Calculated properties

Crystal & Space group & System & Theory & Average volume per atom [Å³ per atom] \\
\hline
ordered Hf0.5Zr0.5O2 & Pc, no. 7 & +1% uniaxial deformation along [010] & LDA & 10.9 \\